Simulation summary

Crystal & Space group & Theory & ΔE_f [eV atom⁻¹] \\
\hline
Ni5RuAl6 & Cmmm, #65 & r²SCAN & -0.69 \\